DFT (LDA) gives a sheet of WSSe (two layers, turned 180°, S over W) (remark: doubtful) an electron affinity of 3.56 eV.
PBE+D3(BJ) predicts that a 2D form of SnS2 (two layers, parallel, S over S) has an electron affinity of 5.24 eV.